Simulation summary

La4AuGa12 in Im-3m
functional: DFT-r2SCAN
real part of the dielectric constant at a wavelength of 633 nm: -14
imaginary permittivity ε″ at 633 nm: 30

C12H7BrCl2O3S in P-1
functional: r2SCAN+rVV10
mh* (∥ a): 1.7 mₑ

AgBi3 in Imm2
functional: r2SCAN+rVV10
Drude plasma frequency: 5.93 eV
rms band velocity at the Fermi level: 9.45 ×10⁵ m/s
electrical resistivity times electron MFP: 14.1 ×10⁻¹⁶ Ω m²
ħω_p,min: 4.88 eV
largest intraband plasma frequency: 7.05 eV
figure of merit ρλ along the optimal transport axis: 10.3 ×10⁻¹⁶ Ω m²

ordered ScMg1.5Zn1.5 in R3m
functional: DFT-r2SCAN
absorption cross section per unit volume of a small sphere in water from 400 to 700 nm: 17 μm²/μm³
absorption cross section per unit volume of a small sphere in water from 700 to 1350 nm: 5.9 μm²/μm³

La2RhIrGa4 in Amm2
functional: DFT-r2SCAN
formation enthalpy: -0.80 eV per atom

Y2AgIn2 in C2/m
functional: DFT-r2SCAN
In 5p orbital occupancy per atom: 2.6
In 5p-band center vs. EF (occupied states): -1.98 eV

Pu2Cl3F in C2/m
functional: r2SCAN+U
Pu 6d partial density of states at the Fermi level per eV per Pu atom: 0.044
Pu 5f partial density of states at the Fermi level per eV per Pu atom: 2.07
Cl 3p partial density of states at the Fermi level per eV per Cl atom: 0.026
F 2p partial density of states at the Fermi level per eV per F atom: 0.017

MgZrAgAu in F-43m
functional: DFT-r2SCAN
V/N: 18.8 Å3/atom